Computed values

Compound & System & Functional & Remark & Result \\
\hline
N vacancy near the interface of SiO$_{2}$ deposited on the polar faces of Al$_{0.25}$Ga$_{0.75}$N & 5.8 Å into the Al0.25Ga0.75N from interface 2, the N face, (000-1), of Al0.25Ga0.75N against SiO2, at a site bonded to 2 Al + 2 Ga & TASK & one site in one model; includes a wider rearrangement of the stack; not converged with the cell's size; an unsure charge correction; the same calculation in HSE06 missed its lab check & defect transition level (+3/+1) above E$_{V}$ of Al$_{0.25}$Ga$_{0.75}$N 0.34 eV \\
N(Ga)2(Al) dangling-bond defect near the interfaces of Si$_{3}$N$_{4}$ with the polar faces of Al$_{0.25}$Ga$_{0.75}$N & 1.0 Å into the Al0.25Ga0.75N from interface 2, the N face, (000-1), of Al0.25Ga0.75N against Si3N4 & HSE06 & one site in one model; a metastable level; the defect moves or rebonds away from this site; a nearby site is lower; a lower state of another sort isn't counted; involves a charge at which the stack's own anions bond to each other; this method failed its lab check on Si and SiC & defect transition level (+1/0) above E$_{V}$ of Al$_{0.25}$Ga$_{0.75}$N 2.13 eV \\